Calculated properties

According to HSE06 on r2SCAN geometries, an In atom (bonded to 6 O; 3.23 Å from the defect) at interstitial H (charge -1; as H on metal; nearest metals Zn at 1.6 Å, Zn at 1.7 Å, In at 3.2 Å, In at 3.2 Å and Ga at 3.3 Å) in non-crystalline InGaZnO4 (remark: such values missed their lab check, which had only other elements; a learned potential made the glass; usually not the lowest form at this charge) has a ¹¹⁵In quadrupolar coupling constant C_Q of 336 MHz.